DFT results

[DFT-PBEsol] Au3Zn [Pm-3m, No. 221], fixed Au3Cd cell: mean distance to the nearest neighbour = 2.916 Å, mean distance from the Zn site to its 12 nearest neighbours = 2.916 Å
[DFT-PBEsol] Re3S4Se2, nanosheet: mean distance to the nearest neighbour = 2.396 Å, height between the outermost atoms = 3.446 Å, lattice constant a = 3.096 Å, lattice constant b = 16.88 Å, mean distance from the Re site to its 6 nearest neighbours = 2.438 Å
[PBE+D3(BJ)] ReSSe [P-3m1, No. 164], (0001)-plane biaxial strain: +2%, cell clamped out of plane: mean distance to the nearest neighbour = 2.437 Å, shortest distance from Se to its first shell of neighbours = 2.580 Å, longest distance from Se to its first shell of neighbours = 2.580 Å
[DFT-PBEsol] HfZr2TiO8 [P-42m, No. 111], uniaxial [001] strain of +1.5%, laterally clamped: mean distance to the nearest neighbour = 2.000 Å, shortest distance from Zr to its first shell of neighbours = 2.095 Å, longest distance from Zr to its first shell of neighbours = 2.342 Å
[DFT-PBEsol] Cd2SeTe [R3m], -3.6% biaxial strain in the (0001) plane, other dimensions held: mean distance to the nearest neighbour = 2.620 Å, shortest distance from Cd to its first shell of neighbours = 2.577 Å, longest distance from Cd to its first shell of neighbours = 2.748 Å
[DFT (LDA)] MnTe [P63/mmc], +2.4% biaxial strain in the (0001) plane, other dimensions held: mean distance to the nearest neighbour = 2.605 Å, shortest distance from Mn to its first shell of neighbours = 2.547 Å, longest distance from Mn to its first shell of neighbours = 2.664 Å
[DFT-PBE] HfTiN2 [P4/mmm, No. 123], sheared by +3% between the [110] and [001] axes: mean distance to the nearest neighbour = 2.133 Å, shortest distance from N to its first shell of neighbours = 2.040 Å, longest distance from N to its first shell of neighbours = 2.342 Å
[DFT-PBEsol] Sc4InN5 [Immm, No. 71], (100)-plane biaxial strain: +1.5%, cell clamped out of plane: mean distance to the nearest neighbour = 2.242 Å, shortest distance from N to its first shell of neighbours = 2.214 Å, longest distance from N to its first shell of neighbours = 2.339 Å
[DFT-PBE] ZrTi3O8 [Cmmm, No. 65], (010)-plane biaxial strain: -2.4%, cell clamped out of plane: mean distance to the nearest neighbour = 1.944 Å, shortest distance from Zr to its first shell of neighbours = 2.048 Å, longest distance from Zr to its first shell of neighbours = 2.091 Å
[DFT-PBE] Mn6IrNi [P-6m2, No. 187], fixed Mn6IrPt cell: mean distance to the nearest neighbour = 2.467 Å, mean distance from the Ni site to its 12 nearest neighbours = 2.584 Å
[DFT-PBEsol] MoGeNi [I4mm], on the lattice of MoGeSi: mean distance to the nearest neighbour = 2.617 Å, mean distance from the Ni site to its 10 nearest neighbours = 2.653 Å
[DFT-PBE] YAlN2 [P4/mmm, No. 123], fixed YScN2 cell: mean distance to the nearest neighbour = 2.361 Å, mean distance from the Al site to its 6 nearest neighbours = 2.366 Å
[DFT-PBE] strontium stannate (SrSnO3) [Cmmm, No. 65], fixed SrTiO3 cell: mean distance to the nearest neighbour = 2.137 Å, mean distance from the Sn site to its 6 nearest neighbours = 1.976 Å
[DFT-r2SCAN] CuAu-ordered InGaSb2, sheared by +5.4% between the [100] and [001] axes: mean distance to the nearest neighbour = 2.699 Å, shortest distance from Ga to its first shell of neighbours = 2.659 Å, longest distance from Ga to its first shell of neighbours = 2.719 Å
[DFT-r2SCAN] MgLa2TiO6 [P4/mmm], on the lattice of MgLa2SiO6: mean distance to the nearest neighbour = 2.026 Å, mean distance from the Ti site to its 6 nearest neighbours = 1.892 Å
[PBE+D3(BJ)] NbSbI [P3m1, No. 156], fixed NbAsI cell: mean distance to the nearest neighbour = 2.760 Å, mean distance from the Sb site to its 3 nearest neighbours = 2.755 Å